Calculations on V2SeTe3 (space group P3m1, trigonal) with LDA (remark: doubtful: it includes the strain energy of another functional's geometry) yield a formation energy of -0.4 eV per atom.